{"compound": "Si-doped GaN (P63mc, 6.25% of N sites substituted, 2.7×10²¹ cm⁻³)", "system": "periodic charge-neutral doping, pristine r2SCAN lattice constants, SOC not included", "method": "LAK on r2SCAN geometries", "remark": "not checked against measurements", "EC(doped) − EC(undoped) with the host cores aligned [eV]": 0.103, "band-unfolding weight of the CBM state [%]": 82, "Si contribution to the conduction band minimum [%]": 0.9, "CBM spin splitting (minority − majority) [eV]": 0.021}
{"compound": "SnO2 (P42/mnm) with S on 2.08% of the O sites (1.1×10²¹ cm⁻³)", "system": "periodic array of neutral dopants, at the undoped r2SCAN lattice, site symmetry m, no spin-orbit coupling", "method": "r2SCAN", "remark": "not checked against measurements; another form is close in energy, and other methods may prefer it", "EC(doped) − EC(undoped) with the host cores aligned [eV]": 0.111, "band-unfolding weight of the CBM state [%]": 97, "S contribution to the conduction band minimum [%]": 1.7}